{"formula": "Ge3Mo4Ti", "sg": "I4/mmm", "case": "on the lattice of TiRu4Ge3", "xc": "optB88-vdW", "density of states within about 0.2 eV of the Fermi energy [states/eV per atom]": 0.913}
{"formula": "TaMo2BC", "sg": "Pmc21", "xc": "r2SCAN", "density of states within about 0.2 eV of the Fermi energy [states/eV per atom]": 0.488}
{"formula": "AlMn2Pb", "sg": "P4/mmm", "case": "on the lattice of Mn2GaAl", "xc": "optB86b-vdW", "density of states within about 0.2 eV of the Fermi energy [states/eV per atom]": 0.918, "average Fermi velocity [10⁵ m/s]": 2.871, "spin polarisation of the electronic states near the Fermi level [%]": -67.94, "largest single-site spin moment (m_max) [μB]": 1.243}
{"formula": "SrLa2Cu3Ag3", "sg": "P-62m", "xc": "LAK", "density of states within about 0.2 eV of the Fermi energy [states/eV per atom]": 0.627}